Computed values

Compound	Case	Method	Remark	Result
amorphous SiO₂ with 4.1 OH/nm²	reaction O-H* + HfCp(NMe2)3 → O-Hf(C5H5)(NMe2)2* + HNMe2 (HfCp(NMe2)3 = (cyclopentadienyl)tris(dimethylamido)hafnium) at a full inhibitor layer of pivalic acid (bound by tBuCOOH + OH* → C5H9O2* + H2O; 2.8 per nm²), 10 Pa gas pressure, 1.45 nm² cell	transition-state theory on rev-vdW-DF2//r2SCAN+rVV10	not checked against measurements; a spectator ligand has slipped on or left its metal; one patch of a glass that a learned potential made; the slab has a lower form; with estimated vibrations	Arrhenius activation energy of the reaction from the adsorbed state (250 °C) 1.62 eV; log10 of the rate constant of the reaction from the adsorbed state in s⁻¹ (250 °C) -6.5; log10 of the reverse rate constant in s⁻¹ (250 °C) 10.3; log10 of the reaction probability per collision (250 °C) -18.7
β-Si3N4(0001) with 6.0 OH and 6.0 NH per nm²	reaction O-H* + RuCpEt(CO)2 → O-Ru(C5H5)(CO)2* + C2H6 (RuCpEt(CO)2 = dicarbonyl(cyclopentadienyl)(ethyl)ruthenium), 1.50 nm² cell, gas at 10 Pa	transition-state theory on optB88-vdW//r2SCAN+rVV10	r2SCAN+rVV10 missed its lab check on sticking probabilities; the slab has a lower form	Arrhenius activation energy of the reaction from the adsorbed state (250 °C) 1.18 eV; log10 of the rate constant of the reaction from the adsorbed state in s⁻¹ (250 °C) 1.1; log10 of the reverse rate constant in s⁻¹ (250 °C) -4.6; log10 of the reaction probability per collision (250 °C) -9.6
bare W(110) slab	reaction [C4H10O3P]* + MoCl5 → Cl* + [C4H10O3P]MoCl4* at a full inhibitor layer of butylphosphonic acid (bound by BuPO3H2 → PC4H10O3* + ½ H2; 5.4 per nm²), less one molecule per cell,, 10 Pa gas pressure, 1.48 nm² cell	transition-state theory on r2SCAN+rVV10	not checked against measurements; from a constrained structure, not a true saddle; the adsorbed precursor is ionized, so this holds only at about one per cell; the reference layer relaxed to a lower form; the top may be a constrained point on the way into the layer; with estimated vibrations	Arrhenius activation energy of the reaction from the adsorbed state (400 °C) 0.17 eV; log10 of the prefactor of the reaction from the adsorbed state in s⁻¹ (400 °C) 11.4; log10 of the rate constant of the reaction from the adsorbed state in s⁻¹ (400 °C) 10.1; log10 of the forward rate per site in s⁻¹, ignoring the reverse reaction (400 °C) 4.1
bare Ru(0001) slab	reaction HfCp(NMe2)3 → C11H22HfN3* + H* (by C-H scission; HfCp(NMe2)3 = (cyclopentadienyl)tris(dimethylamido)hafnium) at a full inhibitor layer of 1-hexyne (bound by BuCCH → C6H9* + ½ H2; 6.3 per nm²), less one molecule per cell,, 10 Pa gas pressure, 1.57 nm² cell	transition-state theory on rev-vdW-DF2//r2SCAN+rVV10	not checked against measurements; from a constrained structure, not a true saddle; with estimated vibrations	Arrhenius activation energy of the reaction from the adsorbed state (250 °C) 5.26 eV; log10 of the rate constant of the reaction from the adsorbed state in s⁻¹ (250 °C) -42.3; log10 of the reaction probability per collision (250 °C) -57.5